Within HSE, the (010) surface of YScIn2N4 [P21/m] (6.6 Å film) is found to have an electron affinity of 3.38 eV.

The (001) surface plane of FeSeS [P2$_1$3] (slab thickness = 8.3 Å) was studied in HSE, where its electron affinity equals 3.42 eV.

Within HSE, the (010) surface plane of CdSiN$_2$ [Pna2$_1$] (slab thickness = 13.3 Å) is found to have an electron affinity of 3.54 eV.

Within HSE, the (110) surface plane of Ba$_2$Sn$_3$O$_8$ [C2/m] (slab thickness = 5.7 Å) is found to have an electron affinity of 2.24 eV.

A 2D sheet of GaSe$_2$ [P$\bar{1}$] (4-layer slab) was studied in rVV10, where its electron affinity equals 4.56 eV.

The (0001) surface plane of BeO (beryllium oxide) [P6$_3$/m] (slab thickness = 8.3 Å) was studied in DFT-LDA, where its electron affinity equals 1.85 eV. Measurements on BeO (P63mc) find an electron affinity of 1.5 eV.

The (10-11) surface of hexagonal La2O3 [P-3m1] (8.9 Å film) was studied in rSCAN, where its electron affinity equals 0.81 eV. When La2O3 (P-3m1) is measured, the electron affinity is 1.9 eV.

A 2D sheet of HfPt$_4$S$_4$Se$_6$ [C2/m] (2-layer slab) was studied in optB88-vdW, where its electron affinity equals 4.81 eV.

A 2D sheet of AsP$_3$ [Cm] (3-layer slab) was studied in r²SCAN+rVV10 (remark: doubtful), where its electron affinity equals 4.93 eV.

A 2D sheet of PbI$_2$ (lead iodide) [P3m1] (3-layer slab) was studied in HSE12, where its electron affinity equals 3.56 eV.

Within r²SCAN+D3(BJ)+SOC, the (11$\bar{2}$0) surface plane of LiLuSTe [P3m1] (slab thickness = 6.1 Å) is found to have an electron affinity of 3.10 eV.

The neutral Sn vacancy (next to 3 S and 3 Se) in a sheet of Sn$_2$PtS$_4$Se$_2$ (supercell of 27 atoms) was studied in GGA-PBEsol (remark: doubtful), where its electron affinity equals 5.29 eV.

A 2D sheet of In$_2$PbF$_4$ [I4/mmm] (number of layers: 1) was studied in HISS+SOC, where its electron affinity equals 2.46 eV.

The (010) surface plane of ScAgSe$_2$ [P2$_1$2$_1$2$_1$] (slab thickness = 9.8 Å) was studied in GGA-PBEsol, where its electron affinity equals 4.55 eV.

Within DFT-LDA, the (101) surface of tetragonal TlS [I4/mcm] (5.1 Å film) is found to have an electron affinity of 3.83 eV.

Within HISS+SOC, the (110) surface of InGa2Sb3 [Cmc21] (13.0 Å film) is found to have an electron affinity of 3.68 eV.